{"compound": "interstitial-type H defect near the boundary of non-crystalline HfO₂ on non-crystalline In₃GaZn₂O₈", "system": "amorphous In₃GaZn₂O₈ layer, 3.0 Å away from interface 1, bonded to 1 oxygen when the charge is +1, and to 1 gallium and 1 indium when it is -1", "method": "HISS", "remark": "one site in one model; one charge is only metastable; the glass itself may hold the carrier; the same calculation in HSE06 missed its lab check", "+1/-1 CTL referenced to the VBM of amorphous In₃GaZn₂O₈ [eV]": 3.91}
{"compound": "near-interfacial V_O defect with one N atom added, a-Al₂O₃ on a-In₃GaZn₂O₈", "system": "0.4 Å deep in a-Al₂O₃, measured from interface 2", "method": "DFT-r2SCAN", "remark": "one site in one model; a metastable level in HSE06; the same calculation in HSE06 missed its lab check", "0/-1 CTL referenced to the VBM of amorphous In₃GaZn₂O₈ [eV]": 0.57}